Simulation summary

crystal; symmetry; system; functional; remark; result
RuAl; Pm-3m; Cu on Ru's site, CsCl type structure, 108-site supercell; DFT (r2SCAN); not checked against measurements; formation energy of Cu_Al minus that of this configuration, Ru-rich limit 0.72 eV
Rh; Fm-3m, no. 225; substitutional Cl impurity, periodic simulation cell of 108 sites; DFT (r2SCAN); not checked against measurements; energy gain relative to interstitial chlorine, with any replaced host atom returned to the bulk 2.55 eV